formula	space group	case	theory	remark	result
hydrogen interstitial near the heterointerface of an amorphous Al2O3 film on amorphous SiO2	-	2.6 Å into the amorphous Al2O3 from interface 1, bonded to 1 O at charge +1, bonded to 2 Al at charge -1	TASK	one site in one model; shallow levels aren't counted; its depth differs with its charge	thermodynamically stable charge state with EF at the valence band maximum of amorphous Al2O3 1 e; q at EF = E_CBM of amorphous Al2O3 -1 e
F/Si(111), coverage 5.2 F nm⁻², adsorbed on the clean 2×2 adatom/rest-atom reconstruction	-	1.53 nm² cell	HSE06//r2SCAN+rVV10	a rebuilt layer, which a real surface needn't reach; r2SCAN+rVV10 missed its lab check on level shifts	highest occupied state of the slab's upper half relative to the vacuum level -6.28 eV; conduction band minimum of the slab's upper half relative to vacuum -4.76 eV
all-amorphous HfO2-on-InGaZn4O7 stack	-	Zn atom (bonded to 3 O at 1.94 to 2.10 Å and 1 Zn at 2.61 Å; 1.7 Å from the defect's centre; 2.6 Å into the amorphous InGaZn4O7 from the interface) at an O vacancy (charge 0; 2.7 Å into the amorphous InGaZn4O7 from the interface) in a stack	HSE06 ΔSCF	atoms' shifts narrowly missed their lab check; one small model of the interface	ΔBE(Zn 2p) vs. the interior mean of defect-free amorphous InGaZn4O7 -0.11 eV
the aqueous oxidation of the Si-Si bond of SiF3-SiH2OH (a cluster model of silicon) by H2O2	-	3 further explicit waters, etchant at 1 mol/L, multistep oxidation	DLPNO-CCSD(T)/CBS//B3LYP-D4 plus ωB97M-V/SMD solvation	this method missed its lab check	ΔG of the reactant complex vs. separated reactants (25 °C) 24.9 kJ mol⁻¹; G_rel of the 1st TS (forming Si–O bond, 25 °C, zero at separated reactants) 40.0 kJ mol⁻¹; ΔG of the first intermediate (adduct) vs. separated reactants at 25 °C 38.8 kJ mol⁻¹; Gibbs energy ΔG of the 2nd intermediate (addition complex) relative to the infinitely separated reactants at 25 °C 36.3 kJ mol⁻¹; Gibbs energy of the third transition state relative to the separated reactants (2 Si-O bonds form, Si-Si breaks, O-O breaks and H transfer, 25 °C) 51.8 kJ/mol; ΔG(separated reactants → product complex) at 25 °C -562.3 kJ mol⁻¹
reaction Cu(acac)2(g) + 4 [AlH(CH3)2]2(g) → CuAl2(s) + 2 Al(acac)(CH3)2(g) + 4 Al(CH3)3(g) + 4 H2(g)	-	acac: acetylacetonate	RPBE//rev-vdW-DF2	this method missed its lab check, putting depositions too far uphill	electronic energy change of the reaction, ΔE -2.96 eV; Gibbs reaction energy at 200 °C, all gases at 1 bar each -6.43 eV; Gibbs reaction energy at 300 °C, all gases at 1 bar each -7.09 eV; Gibbs reaction energy at 400 °C, all gases at 1 bar each -7.76 eV
Mo((CH3)3CN)2Cl2 adsorbed on Mo(110) precovered with 14.3 Zn per nm²	-	1.75 nm² cell	r2SCAN+rVV10//rev-vdW-DF2	the same calculation in rev-vdW-DF2 missed its lab check on clean surfaces; an adsorbed state may be short-lived; it may split as it lands; the clean surface was searched harder than the layer	change in adsorption energy relative to the clean surface (positive = weaker binding) 4.15 eV
sinoite (disilicon dinitride oxide)	-	point defect Bi(Si), charge 0, spin 1/2, about C1 symmetry, nucleus: Si with 1 O at 1.63 Å and 3 N at 1.72 to 1.73 Å, 1.63 Å from the atom with the most spin	HSE06	-	local spin population from Voronoi analysis -0.004 electrons; integrated s spin density inside the atomic PAW sphere -0.002 electrons; spin-up minus spin-down p occupation in the atom's PAW sphere -0.002 electrons; integrated d spin density inside the atomic PAW sphere 0.001 electrons
diamond(100)-(2×1) with each dimer atom capped by one H, plus 4.0 nm⁻² adsorbed HF	-	1.01 nm² cell	RPBE//r2SCAN+rVV10	a rebuilt layer, which a real surface needn't reach; r2SCAN+rVV10 missed its lab check on level shifts	vacuum potential energy step change from the unmodified surface, relative to the deep-slab potential 0.81 eV
amorphous oxide of Ga and Zn in the atomic ratio 1:5	-	O atom (bonded to 1 Ga and 2 Zn; 3.15 Å from the defect) at an O vacancy holding one H (charge +1; as H on metal; the missing O was bonded to 4 Zn; nearest metals Zn at 1.6 Å, Zn at 2.0 Å, Zn at 2.1 Å, Zn at 2.9 Å and Zn at 3.5 Å)	LAK on r2SCAN geometries	such values missed their lab check; a learned potential made the glass	oxygen-17 quadrupolar coupling C_Q 4.67 MHz
zirconium boride	P6/mmm, hexagonal	Cd(i) migration	RPBE on r2SCAN geometries	not checked against measurements; may not be converged with the cell's size; a lower path may be missing	highest saddle-point energy along the Cd diffusion path relative to bulk Cd 15.47 eV
amorphous oxide of In and Ga in the atomic ratio 3:1	-	O atom (bonded to 3 In and 1 Ga; 3.60 Å from the defect) at an O vacancy holding two H (charge 0; as two H on metals; the missing O was bonded to 3 In and 1 Ga; nearest metals Ga at 2.1 Å, In at 2.2 Å, In at 2.2 Å, In at 2.3 Å and In at 3.6 Å)	r²SCAN	not checked against measurements; a learned potential made the glass; with the core hole its sign may differ	O 1s XPS binding energy shift (initial-state approximation) referenced to the mean of all O sites in the defect-free film 0.04 eV; initial-state O 1s core-level shift (CLS) from the same atom's binding energy in the pristine structure -0.07 eV
single Co adatom on one pseudomorphic layer of Ru grown on Ir(111)	-	-	transition-state theory on PBEsol with r2SCAN+rVV10's prefactor	not checked against measurements; the added element's arrangement is assumed	jump rate per path along the easiest diffusion direction at 25 °C 5.9e+06 s⁻¹; jump rate per path along the easiest diffusion direction at 100 °C 8.4e+07 s⁻¹; jump rate per path along the easiest diffusion direction at 250 °C 1.7e+09 s⁻¹; jump rate per path along the easiest diffusion direction at 400 °C 9.3e+09 s⁻¹
wet-etch step in which HF in water breaks the Si-O bond of the SiO2 cluster model Si(OH)2F-OSiH3	-	1 further explicit water, etchant at 1 mol/L, associative path	ωB97M-V/SMD//B3LYP-D4	this method missed its lab check; in ωB97M-V/SMD it lies below a neighboring minimum, so is no barrier from that side	relative Gibbs energy of TS3 (Si-O scission, 25 °C, separated reactants = 0) 32.1 kJ mol⁻¹
beta-trisilicon tetranitride	-	Mg(Si)-H(i) complex, in its lowest form at each charge	r²SCAN	not checked against measurements	relaxation volume for q = -1, EF at the VBM 10.9 Å³; relaxation volume ΔV_rel of the -1 charge state, Fermi energy at the conduction band edge 8.6 Å³; ∂E^f/∂ε_biax, (001) plane, tensile ε > 0, q = -1, EF = VBM -230 meV/%; dE_f/dε for uniaxial stress ∥ [100] (ε > 0 in tension, q = -1, EF = E_VBM, min. over orientations) -99 meV/%; maximum strain derivative of the defect formation energy over orientations, uniaxial tension along [100], charge state -1, Fermi level at the VBM -19 meV/%
amorphous In-Ga-Zn oxide (In:Ga:Zn = 4:1:1)	-	O atom (bonded to 3 In and 1 Ga; 3.15 Å from the defect) at an O vacancy (charge +2; the missing O was bonded to 2 In and 1 Ga; nearest metals In at 2.5 Å, Ga at 2.6 Å, In at 2.6 Å, In at 3.2 Å and In at 3.5 Å)	r²SCAN	not checked against measurements; a learned potential made the glass; without the cell's charged background, about 0.2 eV higher per unit of positive charge; with the core hole its sign may differ	O 1s XPS binding energy shift (initial-state approximation) referenced to the mean of all O sites in the defect-free film 0.54 eV; initial-state O 1s core-level shift (CLS) from the same atom's binding energy in the pristine structure 0.29 eV
amorphous oxide of In and Ga in the atomic ratio 1:2	-	In atom (bonded to 6 O; 3.89 Å from the defect) at interstitial H (charge -1; as a hydroxyl; nearest metals Ga at 2.3 Å, Ga at 2.5 Å, Ga at 2.5 Å, Ga at 2.6 Å and In at 3.0 Å)	HSE06 on r2SCAN geometries	such values missed their lab check, which had only other elements; a learned potential made the glass; metals trap two of the electrons, and in HSE06 such forms are almost never as stable as charge +1; includes a lasting rearrangement of the glass	C_Q (e²qQ/h) of ¹¹⁵In -223 MHz
Ni(CO)* → Ni* + CO* on the Si-terminated NiSi2(111) surface with 10.4 Si nm⁻² preadsorbed	-	1.15 nm² cell	optB88-vdW//rev-vdW-DF2	this method puts whole depositions too far uphill	energy change of the surface reaction, each species adsorbed on its own 1.29 eV
nickel	Fm-3m, cubic	large two-dimensional adatom island on the (111) face, unreconstructed, Wulff shape at 0 K from the A step (close-packed, with a square microfacet), the B step (close-packed, with a triangular microfacet) and the open step along [11-2]	r2SCAN+rVV10 on rescaled PBEsol geometries	this method missed its lab check	maximum-to-minimum width ratio of the island 1.15; fraction of the island perimeter made up of A steps 41 %; proportion of the island's edge length made up of B-type steps 59 %; fraction of the island perimeter made up of open steps along [11-2] 0.0 %
single titanium adatom on silver (111) subjected to 3% in-plane biaxial compression	-	-	transition-state theory on RPBE with r2SCAN+rVV10's prefactor	not checked against measurements; only a scale, as the barrier is under 3 kT	jump rate per path along the easiest diffusion direction at 25 °C 1.4e+12 s⁻¹; jump rate per path along the easiest diffusion direction at 100 °C 1.4e+12 s⁻¹; jump rate per path along the easiest diffusion direction at 250 °C 1.4e+12 s⁻¹; jump rate per path along the easiest diffusion direction at 400 °C 1.4e+12 s⁻¹
alpha-aluminum(III) oxide	R-3c, rhombohedral	Zn(Al)-H(i) complex, charge +2, spin 1, about C1 symmetry, nucleus: Al with 6 O at 1.82 to 2.00 Å, 3.25 Å from the atom with the most spin	r2SCAN on HSE06 geometries	-	²⁷Al nuclear quadrupole coupling constant (NQCC) -2.35 MHz; local spin population from Voronoi analysis -0.008 electrons
second transition state in the aqueous cleavage of the Ge-O bond of Ge(GeH3)3-OH (a cluster model of germanium) by water	-	3 further explicit waters, in pure water, associative path; at this point: Ge-O breaks and 2 H transfers	ωB97M-V/SMD//B3LYP-D4	-	Ge–O(leaving group) Wiberg bond index 0.23; intrinsic atomic orbital (IAO) charge on the Ge center 0.37 e; q_IAO(leaving O) -0.74 e
bixbyite diindium trioxide	-	N(O)-Ti(In) complex, charge +2, on the In site with 6 O at 2.13 to 2.23 Å	r²SCAN	such values missed their lab check, which had only other elements	In 3d BE shift vs. the defect-free crystal in the initial-state approximation (single atom 3.1 Å from the defect centre, 3rd highest in value of 3 environments at this distance) 0.55 eV; initial-state In 3d core-level binding energy shift relative to the pristine crystal for an atom 3.1 Å from the defect center (2nd highest value among 3 inequivalent site types at that distance) 0.66 eV; indium 3d initial-state core-level shift (CLS) in binding energy with respect to the pristine crystal, for the one atom with the highest value among 3 inequivalent types 3.1 Å from the center of the defect 0.92 eV; initial-state In 3d ΔBE referenced to the defect-free host (1 atom, distance to defect center 3.7 Å, algebraic minimum over 2 nonequivalent sites at that distance) 0.73 eV; initial-state chemical shift of the indium 3d binding energy, referenced to the perfect lattice, for the atom with the higher value of 2 distinct kinds lying 3.7 Å from the centre of the defect 0.80 eV; In 3d XPS binding energy shift from the pristine host (initial-state approximation, one atom 3.9 Å away from the defect center) 0.88 eV
(-111)-oriented monoclinic HfO2 after surface hydroxylation (2.3 × 10¹⁴ terminal and 2.3 × 10¹⁴ bridging OH groups/cm²)	-	C atom (in C8H11O2Si; bonded to 3 H and O; one of 2 alike) of the adsorbed product of the step O-H* + SiPh(OMe)3 → O-SiPh(OMe)2* + MeOH, coverage 0.76 per nm²	r2SCAN ΔSCF on r2SCAN+rVV10 geometries	not checked against measurements; the product may have lower forms	initial-state part of the C 1s shift (relative to C bonded to 3 H and O in gaseous SiPh(OMe)3) 0.19 eV
a-InGaZnO4 (cooling rate 3 K/ps)	-	O atom (bonded to 1 In, 1 Ga and 1 Zn; 3.54 Å from the defect) at interstitial H (charge -1; as H on metal; nearest metals Ga at 1.8 Å, In at 1.9 Å, Ga at 2.6 Å, In at 2.8 Å and Zn at 3.5 Å)	LAK on r2SCAN geometries	such values missed their lab check; a learned potential made the glass; usually not the lowest form at this charge; includes a lasting rearrangement of the glass	oxygen-17 quadrupolar coupling C_Q 4.84 MHz